Computed values

Task: estimate the r2SCAN result for an In atom (bonded to 5 O; 3.54 Å from the defect) at an O vacancy (charge +2; the missing O was bonded to 3 In and 1 Ga; nearest metals In at 2.0 Å, In at 2.2 Å, Ga at 2.8 Å, In at 2.8 Å and In at 3.5 Å) in amorphous InGaZnO4 cooled from the melt at 270 K/ps (remark: such values missed their lab check, which had only other elements; a learned potential made the glass; the structure isn't a minimum in HSE06; includes a lasting rearrangement of the glass).
Answer: indium-115 quadrupolar coupling C_Q 147 MHz and EFG asymmetry parameter η 0.86